wurtzite cadmium selenide (space group #186), neutral Vac_Se defect, 36-atom supercell, Cd-rich conditions by RPBE → formation energy 1.6 eV
NbTaAg2O6 (space group #148), neutral Ta_Nb defect, 40-atom simulation cell, with respect to the elemental phases by LDA (remark: doubtful: it includes the strain energy of another functional's geometry) → formation energy -0.6 eV
Sn2S3Se (space group #46), neutral Sn_i defect, 24-atom simulation cell, with respect to the elemental phases by SCAN (remark: doubtful: it includes the strain energy of another functional's geometry) → formation energy 0.6 eV
Pt2Al3 (space group P-3m1), neutral Al vacancy (6-fold site), 30-atom cell, Pt-rich by TPSS (remark: doubtful: it includes the strain energy of another functional's geometry) → formation energy 0.7 eV
Si3Ge2Sn (space group #44), neutral Vac_Ge defect (next to 2 Ge and 2 Sn), 30-atom simulation cell, with respect to the elemental phases by PBEsol → formation energy 1.2 eV
FeCu2SSe2 (space group #156), neutral Vac_Se defect (site 2 of 4), 36-atom simulation cell, with respect to the elemental phases by PBEsol → formation energy 1.2 eV
Zn3CdS2Se2 (space group #35), neutral Vac_Zn defect (site 2 of 2), 32-atom simulation cell, with respect to the elemental phases by MACE-MPA-0 (machine-learned potential) → formation energy 2.4 eV
HfSTe, neutral Vac_Te defect in a sheet, biaxial strain ε∥ = +2.4%, cell size 36 atoms, pure-element references by PBEsol → formation energy 2.3 eV